Computed values

According to DFT-PBEsol, Ti₆IrCu [I4/mmm, tetragonal] has a computed band-gap energy of 0.00 eV. At the DFT-PBEsol level, TiIrNi2Ge2 [P4mm] shows a V/N of 13.3 Å³/atom. At the DFT-PBEsol level, Ca₂Fe₂Sn₂C [C2/m, monoclinic] shows a V/N of 18.9 Å³/atom. According to DFT-r2SCAN, Ni₂CuIn₂ [P3̄m1, trigonal] (+1.5% biaxial strain in the (0001) plane) has a DOS within ~0.2 eV of EF of 0.566 states/eV per atom, a strain energy Es of 4.548 meV atom⁻¹ and a mean in-plane stress (negative in compression) of 3.020 GPa.